First-principles data

amorphous In-Ga-Zn oxide (In:Ga:Zn = 1:3:6), In atom (bonded to 6 O at 2.08 to 2.41 Å), defect-free, quenched sample 6 | r²SCAN with semicore states (remark: such values missed their lab check, which had only other elements; a learned potential made the glass) | ¹¹⁵In C_Q: -123 MHz
hydroxylated hexagonal La2O3(0001), with 10.0 OH per nm², surface O atom (bonded to H and 2 La; 0.1 Å above the adsorbate-free surface's top heavy atom) beside the adsorbed product of the step O-Zr(NEtMe)3* + H2O → O-Zr(NEtMe)2(OH)* + HNEtMe (earlier: Zr(NEtMe)4 binds at O-H and loses NEtMe as HNEtMe), coverage 0.83 per nm² | HSE06 ΔSCF on r²SCAN+rVV10 geometries (remark: its lab check passed, but had no case like this; one of several forms of this termination; the surface is metastable, as it has a lower form; the product may have lower forms; a little less sure, as it converged slowly) | O 1s binding energy (referenced to the vacuum level of the adsorbate-free surface, calibrated to one measured line): 534.36 eV
reaction 0.1071 Mo5Si3(s) + SiH3Cl(g) → 0.5357 MoSi2(s) + 1/4 SiCl4(g) + 3/2 H2(g) | optB88-vdW//rev-vdW-DF2 (remark: not checked against measurements) | electronic energy of reaction: -0.44 eV | Gibbs free energy of reaction at 200 °C and 1 bar partial pressure of each gas: -0.75 eV | Gibbs free energy of reaction at 300 °C and 1 bar partial pressure of each gas: -0.81 eV | Gibbs free energy of reaction at 400 °C and 1 bar partial pressure of each gas: -0.86 eV
non-crystalline In–Ga–Zn oxide with [In]:[Ga]:[Zn] = 3:2:1, O atom (bonded to 2 In and 2 Ga at 1.89 to 2.47 Å), pristine structure from quench run 8 | r²SCAN with semicore states (remark: such values missed their lab check; a learned potential made the glass) | ¹⁷O quadrupole coupling constant (C_Q): 3.97 MHz
cadmium telluride, Cd-site Cu (CuCd), M$_{tot}$ = 1 μ_B at q = 0, M$_{tot}$ = 0 μ_B at q = -1 | HSE06 (remark: such energies were too low in their lab check) | vertical PL energy, conduction band electron captured by the defect at q = 0: 1.17 eV | E$_{abs}$ for hole photoemission to the valence band from q = 0 (vertical): 0.34 eV
TiF$_4$* → TiF$_3$* + F* on Si/Ti-terminated Ti$_5$Si$_3$(0001) | harmonic transition-state theory on RPBE//rev-vdW-DF2 (remark: the saddle has no imaginary mode on a rigid slab; the program warned about an electronic state) | common logarithm of the reaction probability per molecule striking the surface from the gas at 300 °C: 0.0
bilayer of a-ZrO$_2$ on top of a-SiO$_2$, Si atom (bonded to 4 O at 1.57 to 1.73 Å; 2.2 Å from the defect's centre; 1.5 Å into the amorphous SiO2 from the interface) at an O vacancy (charge +2; 3.1 Å into the amorphous SiO2 from the interface) in a stack | HSE06 ΔSCF (remark: atoms' shifts narrowly missed their lab check; one small model of the interface; the frozen core made Si's shifts 12% too large in test molecules; not converged with the cell's size) | Si 2p binding energy shift relative to the average inside the defect-free amorphous SiO$_2$: 0.61 eV
gaseous Sb(NCO)3, name: tris(isocyanato)antimony | CCSD(T)//ωB97X-D3(BJ) (remark: not checked against measurements) | IP_vert: 10.67 eV | adiabatic ionization energy: 10.06 eV | vertical electron affinity: 0.48 eV | adiabatic EA: 1.89 eV | VDE (anion): 3.78 eV
pristine Ti(0001), ordered monolayer of the carboxylic acid C13H26O2 (R-COOH → RCOO* + ½ H2, R = dodecyl), molecules packed at 5.39 per nm², 2 to a cell | rev-vdW-DF2 (remark: r2SCAN+rVV10's magnetism here may be an artefact; a carboxylate has bent over, and binds through its carbon too; without spin, though the layer may be magnetic) | N$_{gauche}$ in the tails: 0 per cell | mean number of surface anchoring bonds: 9 per molecule | mean bond length between adsorbate O and surface Ti: 2.12 Å | mean bond length between adsorbate C and surface Ti: 2.39 Å
non-crystalline In-Zn oxide of metal composition In:Zn = 2:1, O atom (bonded to 2 In and 2 Zn; 3.75 Å from the defect) at an O vacancy holding one H (charge -1; as H on metal; the missing O was bonded to 2 In and 2 Zn; nearest metals Zn at 1.8 Å, In at 1.8 Å, Zn at 2.3 Å, In at 2.3 Å and Zn at 3.3 Å) | HSE06 on r²SCAN geometries (remark: such values missed their lab check; a learned potential made the glass; the structure isn't a minimum in HSE06; it may ionize in a larger cell; metals trap two of the electrons, and in HSE06 such forms are almost never as stable as charge +1) | ¹⁷O quadrupole coupling constant (C_Q): 2.54 MHz
TiRu (Pm$\bar{3}$m, No. 221), V_Ru–O complex, O with 1 Ru and 4 Ti neighbors, including Ru vacancy formation, chemical potentials from gaseous O$_2$ for O and the pure element for Ru | RPBE on rescaled r²SCAN geometries (remark: not checked against measurements) | energy of solution ΔE$_{sol}$ (ZPE not included): -0.90 eV | dissolution energy with r2SCAN zero-point correction: -0.86 eV
orthorhombic antimony triselenide, Sb-site Li (LiSb), at the 4c position, 6 × Se at ⟨d⟩ = 2.95 Å | r²SCAN+rVV10 with HSE06 band edges | (2-/0) level relative to the valence band maximum: 0.37 eV | (2-/0) level's depth below the conduction band minimum: 1.04 eV
non-crystalline In-Zn oxide of metal composition In:Zn = 1:5, O atom (bonded to 4 Zn at 1.89 to 1.98 Å), pristine structure from quench run 3 | r²SCAN with semicore states (remark: such values missed their lab check; a learned potential made the glass) | ¹⁷O quadrupole coupling constant (C_Q): -1.25 MHz
intragranular diffusion of Ta in bulk Mo | RPBE (remark: the same calculation in r2SCAN missed its lab check) | Q (formation + migration): 4.02 eV
Ta at the (221)[1$\bar{1}$0] Σ9 STGB of fcc Rh, 1.15 solutes per nm² of boundary | r2SCAN (remark: this method missed its lab check) | segregation energy at the most stable site, relative to the most stable site in bulk Rh (negative = bound): -0.21 eV
HfZrO4 (Pc), Ga on Hf's site next to Y on Zr's site, polar orthorhombic phase, Hf and Zr in alternate (001) planes, charge -1, spin 1/2, about C1 symmetry, nucleus: Hf with 7 O at 2.03 to 2.29 Å, 2.29 Å from the atom with the most spin | HSE06 (remark: this charge is never the stable one; the isotropic part lacks core polarization) | smallest-magnitude principal value of the ¹⁷⁷Hf hyperfine tensor: -14.3 MHz | principal component of A(¹⁷⁷Hf) with the second-largest magnitude: -15.1 MHz | largest-magnitude principal value of the ¹⁷⁷Hf hyperfine tensor: -16.3 MHz
a free-standing (0001) film of 7 cation layers cut from α (corundum, R-3c) Al2O3, indexed on a 4.8 × 4.8 × 13.0 Å cell, 2×2 cell, bare, doped with 1 In for Al per 78 Å² cell, dopants in the middle layers | one-shot HSE06 on r²SCAN+rVV10 orbitals and geometries (remark: not checked against measurements) | solution energy (taking up bixbyite In2O3 and giving off corundum): 1.444 eV per In
4H-silicon carbide, C–P complex (CSi–PSi), 4H polytype, charge -1, on the Si site with 4 C at 1.88 to 1.89 Å, atom: C with 3 C at 1.60 to 1.61 Å, part of the defect | HSE06 ΔSCF on r²SCAN geometries (remark: such values missed their lab check) | C 1s core-level binding energy shift relative to the average over C sites in the perfect crystal: 0.68 eV
bare buckled-dimer Si(100)-p(2×2) surface, band of the antisymmetric Si-C stretch of CH3 bonded to Si (mixed with the rock of CH3 bonded to Si; the higher in wavenumber of 2 such; one mode per cell) at the reacting site after the step SiMe3Cl → SiMe3* + Cl*, cell covering 1.2 square nanometres | rev-vdW-DF2 (remark: the product may have lower forms) | average length of the stretching bonds: 1.882 Å
monoclinic hafnia (P2$_1$/c, No. 14), Sn–Y complex (SnHf–YHf), charge 0, spin 1/2, about C1 symmetry, nucleus: Sn with 6 O at 2.00 to 2.13 Å, part of the defect, 2.71 Å from the atom with the most spin | DD-PBE0 on HSE06 geometries | atomic spin population (Voronoi partitioning): -0.006 electrons
amorphous HfAl$_2$O$_5$ network, reaction Al-O + H2 → Al-H + H-O of one molecule with one Al-O bond, after reaction, 1.79 Å bond chosen as representative, attacked AlO_4 site, leaving O bound to 1 Al and 2 Hf at 120° and 128° to the reacting bond | r²SCAN+rVV10 (remark: a learned potential made the glass; other bonds change too; the attacked bond doesn't fully break) | Bader charge on the attacked Al atom: 2.48 e | partial charge (Bader) on the leaving O: -1.41 e | net Bader charge on the reacting molecule's attacking H: -0.76 e | Bader charge on the transferred H atom: 0.64 e
tantalum (Im$\bar{3}$m, No. 229), substitutional Ir (Ta site) at the 1/2⟨111⟩ dislocation of edge character, Burgers vector b = 1/2⟨111⟩, ξ = ⟨112⟩, glide on (110), linear defect density of 1 per 8.0 Å | RPBE on PBEsol geometries (remark: the same calculation in r2SCAN missed its lab check) | defect–dislocation interaction energy, with attraction counted as positive: 0.23 eV
bulk BAs (F-43m) in which Mg substitutes for 6.25% of the B (N_Mg = 2.3×10²¹ cm⁻³), periodic dopants in charge state q = 0, undoped lattice parameters from r2SCAN, w/o SOC | HSE06 on r²SCAN geometries (remark: this method missed its lab check) | calculated ΔE$_g$ on doping (host-like band edges): -0.348 eV
tantalum carbide (Fm$\bar{3}$m, No. 225), free-standing [110] NW (diameter 0.79 nm), 14 atoms/cell, cell formula Ta$_7$C$_7$, 300 K, I ∥ wire axis | r2SCAN (remark: not checked against measurements; magnetic here, unlike the bulk, perhaps spuriously; functionals differ widely on its moments; another spin state competes) | ballistic conductance G with a rigid -0.2 eV shift of the Fermi level: 4.20 G₀ | ballistic conductance G with a rigid -0.1 eV shift of the Fermi level: 3.88 G₀ | ballistic conductance G with a rigid +0.1 eV shift of the Fermi level: 3.42 G₀ | ballistic conductance G with a rigid +0.2 eV shift of the Fermi level: 3.25 G₀
tantalum disilicide (P6$_2$22, No. 180), vacancy-assisted Y migration, substituting for Ta, as a complex with a vacant Ta site | r2SCAN | Bader charge on Y in the most stable configuration: 1.36 e | μ(Y) in the lowest-energy state: 0 μB | relaxation volume in the lowest-energy state: 7.1 Å^3 | shortest Y-Si distance in the lowest-energy state: 2.68 Å | shortest Y-Ta distance in the lowest-energy state: 3.22 Å
gaseous HfF4(NMe3), name: tetrafluoro(trimethylamine)hafnium | G0W0@ωB97X-D3(BJ)//ωB97X-D3(BJ) (remark: not checked against measurements) | binding energy of the occupied level numbered 7 from the HOMO, degenerate sets counted once: 14.9 eV | binding energy of the occupied level numbered 8 from the HOMO, degenerate sets counted once: 15.0 eV | binding energy of the occupied level numbered 9 from the HOMO, degenerate sets counted once: 15.3 eV | binding energy of the occupied level numbered 10 from the HOMO, degenerate sets counted once: 15.6 eV | binding energy of the occupied level numbered 11 from the HOMO, degenerate sets counted once: 15.7 eV | binding energy of the occupied level numbered 12 from the HOMO, degenerate sets counted once: 17.2 eV
O vacancy with 2 H atoms added near the interface between SiO$_2$ and the polar faces of GaN, N-face (000$\bar{1}$) GaN/a-SiO$_2$ interface 2, 1.4 Å into the SiO$_2$ | r2SCAN (remark: one site in one model; not checked against measurements) | −ΔE for the capture of 2 free H atoms, with q = +1 before and after capture: 5.43 eV | −ΔE for the capture of 2 free H atoms, with q = 0 before and after capture: 4.86 eV | dissociation energy into 2 free H atoms, Fermi level at the CBM of GaN: 4.86 eV
α-cristobalite SiO2(101) with 4.9 single silanols per nm², etch step (*O)3SiF + HF(g) → (*O)2SiF2 + *OH (HF breaking the Si-O back bond; biaxially strained by -4%), 1.50 nm² cell | rev-vdW-DF2//r²SCAN+rVV10 (remark: not checked against measurements) | adsorption energy of the pre-reaction complex (negative if exothermic): -0.65 eV | energy of reaction (infinitely separated reactants to product): 0.24 eV | E(product) − E(separated reactants) at the best site found: -0.42 eV
titanium diboride (P6/mmm, No. 191), vacancy-assisted Re migration, substituting for Ti, as a complex with a vacant Ti site | r2SCAN | net Bader charge of the Re atom in the transition state: 0.48 e | m_Re at the TS: 0 μB | saddle-point relaxation volume: 5.8 Å^3 | shortest Re-B interatomic distance at the saddle point: 2.03 Å | shortest Re-Ti interatomic distance at the saddle point: 2.39 Å
amorphous InGaZnO4 (cooled at 3 K/ps), O atom (neighbours Zn at 1.92 Å (which has 4 O), In at 2.05 Å (5 O), In at 2.13 Å (6 O); 3.24 Å from the defect) at an O vacancy holding one H (charge 0; as H on metal; the missing O was bonded to 1 In, 1 Ga and 2 Zn; nearest metals Ga at 2.0 Å, In at 2.1 Å, Zn at 2.1 Å, Ga at 2.9 Å and Zn at 3.3 Å) | HSE06 on r²SCAN geometries (remark: not checked against measurements; a learned potential made the glass; this form is never the stable one in HSE06) | oxygen-17 isotropic hyperfine coupling (HFC): -36.0 MHz | ¹⁷O hyperfine coupling A$_{xx}$ (smallest-magnitude principal value): -19.7 MHz | principal ¹⁷O hyperfine coupling constant of intermediate magnitude: -20.3 MHz | principal value of A(¹⁷O) with the largest magnitude: -68.1 MHz
Pt on W's site in amorphous Ni55W45, mean over sites | r2SCAN (remark: this method missed its lab check; a learned potential made the glass; only 1 site gave a value; sites were chosen for an easy hop of the host's atom) | Q − Q$_{self}$ for the vacancy hop, with W as the self-diffusing atom (barrier difference less binding): -0.66 eV
hydroxyl-terminated α-Al$_2$O$_3$(0001) at a bridging OH coverage of 15.3 nm⁻², C atom (in C4H10AlO; bonded to 2 H, C and Al) of the adsorbed product of the step O-AlEt2* + H2O2 → O-AlEt(OEt)* + H2O (earlier: AlEt3 monomer binds at O-H and loses Et as C2H6), adsorbed at a surface density of 0.73 × 10¹⁴ per cm² | r²SCAN ΔSCF on r²SCAN+rVV10 geometries (remark: its lab check passed, but had no case like this; the product may have lower forms) | C 1s binding energy (referenced to the vacuum level of the adsorbate-free surface, calibrated to one measured line): 287.70 eV